We ran DFT (LDA) on a neutral V_In center in Y₂ScInN₄ (R3m) (supercell of 32 atoms) and found that its calculated largest spacing between adjacent energy levels near the Fermi level is 1.007 eV and its calculated E_LUMO − E_HOMO is 0.000 eV.

We ran PBE+D3(BJ) on a neutral S_Cl center in demicheleite-(Cl) (bismuth sulfochloride) (supercell of 24 atoms) and found that its calculated largest spacing between adjacent energy levels near the Fermi level is 1.327 eV and its calculated E_LUMO − E_HOMO is 0.204 eV. When undoped BiSCl (SbSI type, Pnma) is measured, the band gap is 1.89 eV.

We ran DFT-HSE06 on a two-dimensional structure of ScSbTe₃ and found that its calculated largest spacing between adjacent energy levels near the Fermi level is 0.775 eV and its calculated E_LUMO − E_HOMO is 0.775 eV.

We ran HSE06@PBE on a neutral V_O center (next to 2 Ge and 1 Si) in GeSiO₄ (Cmmm) (supercell of 24 atoms) and found that its calculated largest spacing between adjacent energy levels near the Fermi level is 3.191 eV and its calculated E_LUMO − E_HOMO is 3.191 eV.